| Crystal | Symmetry | System | Method | Remark | Result |
|---|---|---|---|---|---|
| O₂TeTm₂ | I4/mmm, tetragonal | - | HSE06 | 4f levels left out | calculated lowest direct bandgap 2.94 eV; calculated band gap with SOC 1.36 eV |
| Pa4Ge3 | I-43d | - | PBEsol | - | magnetic moment per atom 0.00 μ_B/atom |
| Hg3CdIn2O4(BO3)2 | Pbam | - | r2SCAN | - | bulk modulus B_0 112 GPa |
| Li₂S₄SiZn | Pmn2₁, orthorhombic | - | r2SCAN+rVV10 | - | E_f -1.16 eV atom⁻¹ |
| Na4Sn3GeP4 | P3m1 | - | HSE06 | - | calculated lowest direct bandgap 1.70 eV |
| platinum boride (Pt₁₃B₂) | P1̄, triclinic | - | r2SCAN | - | shear modulus μ 61 GPa; E 170 GPa |
| silver zinc fluoride (AgZnF₇) | Imma, orthorhombic | - | HSE06 | - | calculated lowest direct bandgap 1.59 eV; calculated band gap with SOC 1.47 eV |
| magnesium beryllium sulfide (MgBeS₂) | Pna2₁, orthorhombic | - | r2SCAN | - | mean atomic volume 18.2 Å³/atom |
| Al₂AsScTe₃ | P3m1, trigonal | - | the study of doping limits (r2SCAN+rVV10, against HSE06's band edges) | - | p-type Fermi-level pinning energy above the valence-band maximum -0.62 eV; n-type doping limit below the CBM 0.50 eV |
| La4RhSn4 | C2/m | (001) surface | r2SCAN | - | surface formation energy 0.77 J/m^2 |
| wolframite-type GaTaO4 | P2/c | (010) surface, slab: large | the study of adsorption in HSE06+D4 (starting from r2SCAN's structures) | - | HSE06-D4 adsorption energy of OH 2.17 eV |
| Sc2Te3 | C2/m | - | r2SCAN+rVV10 | - | E_f -1.38 eV atom⁻¹ |
| AsNa₂NbO₆ | C2/c, monoclinic | - | r2SCAN | - | E_f -2.21 eV atom⁻¹ |
| intermetallic Ta₂NiRu (010) surface | Cmcm, orthorhombic | - | r2SCAN | - | work function φ 4.38 eV |
| EuGe₁₅SiTe₃₁ | P1, triclinic | - | r2SCAN+rVV10 | - | bulk modulus B_0 18 GPa |
| thulium titanium oxide (Tm₂TiO₅) | Pnma, orthorhombic | - | r2SCAN | - | shear modulus μ 77 GPa; E 200 GPa |
| Cd₃SSe₂ (331̄) surface | Cc, monoclinic | - | r2SCAN+rVV10 | - | surface formation energy 0.51 J/m^2 |
| BaNd2Co2Si2 | I4/mmm | - | r2SCAN+rVV10 | - | crystallographic density D_x 5.69 g/cc; formation energy ΔE_cp relative to the most competing phases 42 meV per atom; density of states at the Fermi level 0.30 per eV per atom |
| GePtS | Pca2₁, orthorhombic | - | r2SCAN | - | E_f -0.68 eV atom⁻¹ |
| Ni3Pd2Ag | P-1 | - | r2SCAN | the magnetic order is undecided | maximum local magnetic moment 0.87 μB; saturation magnetisation μ_0M_s 0.35 T; abs(P(E_F)) 50 %; energy gain of the FM state over the most stable alternative spin configuration 0.0 meV per magnetic atom |
| LaNO₃SiSr | Pnma, orthorhombic | - | r2SCAN | - | mean atomic volume 14.0 Å³/atom |
| YHf2ZrN4 | R-3m | - | PBEsol | - | magnetic moment per atom 0.00 μ_B/atom |
| copper tantalum oxide (CuTaO₃) | C2/m, monoclinic | - | r2SCAN | - | crystallographic density D_x 7.07 g/cc; formation energy ΔE_cp relative to the most competing phases 42 meV per atom; cohesive energy per atom 6.35 eV atom⁻¹ |
| strontium cerium oxide (Sr₅Ce₂O₈) | Cmcm, orthorhombic | - | r2SCAN | - | mean atomic volume 17.0 Å³/atom |